First-principles data

LAK on r2SCAN geometries predicts that an O atom (bonded to 2 Ga and 1 Zn; 2.87 Å from the defect) at interstitial H (charge +1; as a hydroxyl; nearest metals Ga at 2.4 Å, Ga at 2.5 Å, Zn at 2.5 Å, Ga at 2.6 Å and Ga at 3.4 Å) in amorphous Ga-Zn oxide (Ga:Zn = 2:1) (remark: such values missed their lab check; a learned potential made the glass; includes a lasting rearrangement of the glass) has a nuclear quadrupole coupling constant C_Q of ¹⁷O of 5.43 MHz.

LAK on r2SCAN geometries gives an O atom (bonded to 2 Ga and 1 Zn; 3.94 Å from the defect) at interstitial H (charge -1; as a hydroxyl; nearest metals Ga at 2.4 Å, Ga at 2.6 Å, Ga at 2.7 Å, Zn at 3.0 Å and Ga at 3.2 Å) in gallium zinc oxide (amorphous, 5 Ga per 1 Zn) (remark: such values missed their lab check; a learned potential made the glass; metals trap two of the electrons) a nuclear quadrupole coupling constant C_Q of ¹⁷O of 4.01 MHz.

r2SCAN gives an O atom (bonded to 3 Ga at 1.90 to 1.98 Å) in indium gallium oxide (amorphous, 1 In per 1 Ga) (defect-free, melt-quenched sample 6) (remark: such values missed their lab check; a learned potential made the glass) a nuclear quadrupole coupling constant C_Q of ¹⁷O of 3.83 MHz and an asymmetry parameter of the nuclear quadrupole interaction of 0.62.

HSE06 on r2SCAN geometries gives an O atom (bonded to 4 Zn; 3.38 Å from the defect) at interstitial H (charge -1; as H on metal; nearest metals Zn at 1.6 Å, Zn at 1.7 Å, Zn at 2.9 Å, Zn at 3.2 Å and Zn at 3.2 Å) in amorphous In-Zn oxide (In:Zn = 1:5) (remark: such values missed their lab check; a learned potential made the glass; usually not the lowest form at this charge; includes a lasting rearrangement of the glass) a nuclear quadrupole coupling constant C_Q of ¹⁷O of 1.54 MHz.

LAK on r2SCAN geometries predicts that an O atom (bonded to 4 In; 3.04 Å from the defect) at an O vacancy (charge 0; the missing O was bonded to 2 In and 1 Ga; nearest metals Ga at 1.5 Å, In at 1.6 Å, In at 2.3 Å, In at 3.2 Å and In at 3.5 Å) in amorphous multicomponent oxide with In, Ga and Zn cations in a mole ratio of 10:1:1 (remark: such values missed their lab check; a learned potential made the glass) has a nuclear quadrupole coupling constant C_Q of ¹⁷O of -1.55 MHz.

r2SCAN gives an O atom (bonded to 2 In and 1 Ga; 3.53 Å from the defect) at an O vacancy holding one H (charge -1; as H on metal; the missing O was bonded to 3 In; nearest metals In at 1.4 Å, In at 2.2 Å, In at 2.6 Å, In at 3.6 Å and Ga at 3.8 Å) in amorphous multicomponent oxide with In, Ga and Zn cations in a mole ratio of 4:1:1 (remark: such values missed their lab check; a learned potential made the glass; metals trap two of the electrons, and in HSE06 such forms are almost never as stable as charge +1; includes a lasting rearrangement of the glass) a nuclear quadrupole coupling constant C_Q of ¹⁷O of 4.32 MHz and an asymmetry parameter of the nuclear quadrupole interaction of 0.30.

r2SCAN gives an O atom (bonded to 1 In and 3 Zn; 3.70 Å from the defect) at an O vacancy with one H 4.0 Å away (charge -1; as H on metal; the missing O was bonded to 2 In and 1 Ga; the metals nearest to the vacant site are Zn at 1.7 Å, In at 2.0 Å, In at 2.5 Å, Zn at 3.0 Å and Ga at 3.5 Å) in amorphous InGaZnO4 quenched at 270 K/ps (remark: such values missed their lab check; a learned potential made the glass; it may ionize in a larger cell; metals trap two of the electrons, and in HSE06 such forms are almost never as stable as charge +1) a nuclear quadrupole coupling constant C_Q of ¹⁷O of 2.56 MHz and an asymmetry parameter of the nuclear quadrupole interaction of 0.82.

HSE06 on r2SCAN geometries gives an O atom (bonded to 3 Ga at 1.84 to 1.94 Å) (the 3rd highest in coupling of 3 such) in amorphous Ga2O3 (defect-free, melt-quenched sample 5) (remark: such values missed their lab check; a learned potential made the glass) a nuclear quadrupole coupling constant C_Q of ¹⁷O of -4.93 MHz.

r2SCAN predicts that an O atom (bonded to 2 In and 2 Zn at 1.96 to 2.33 Å) in indium zinc oxide (amorphous, 1 In per 1 Zn) (defect-free, melt-quenched sample 7) (remark: such values missed their lab check; a learned potential made the glass) has a nuclear quadrupole coupling constant C_Q of ¹⁷O of 1.12 MHz and an asymmetry parameter of the nuclear quadrupole interaction of 0.26.

LAK on r2SCAN geometries predicts that an O atom (bonded to 3 In and 1 Zn; 2.63 Å from the defect) at an O vacancy holding two H (charge +2; as one H on metal and a hydroxyl; the missing O was bonded to 4 Zn; nearest metals Zn at 1.9 Å, Zn at 1.9 Å, Zn at 2.0 Å, Zn at 2.0 Å and Ga at 3.6 Å) in amorphous multicomponent oxide with In, Ga and Zn cations in a mole ratio of 5:1:6 (remark: such values missed their lab check; a learned potential made the glass) has a nuclear quadrupole coupling constant C_Q of ¹⁷O of 3.87 MHz.

HSE06 on r2SCAN geometries predicts that an O atom (bonded to 1 In and 2 Ga; 3.41 Å from the defect) at an O vacancy (charge 0; the missing O was bonded to 2 In and 1 Ga; nearest metals In at 1.6 Å, Ga at 1.8 Å, In at 2.7 Å, Ga at 3.0 Å and Ga at 3.3 Å) in indium gallium oxide (amorphous, 1 In per 2 Ga) (remark: such values missed their lab check; a learned potential made the glass) has a nuclear quadrupole coupling constant C_Q of ¹⁷O of 4.95 MHz.

r2SCAN predicts that an O atom (bonded to 1 In, 1 Ga and 2 Zn at 1.87 to 2.31 Å) in amorphous In-Ga-Zn oxide (In:Ga:Zn = 2:1:3) (defect-free, quenched sample 4) (remark: such values missed their lab check; a learned potential made the glass; the sign means little, as η is near 1) has a nuclear quadrupole coupling constant C_Q of ¹⁷O of -2.83 MHz and an asymmetry parameter of the nuclear quadrupole interaction of 0.95.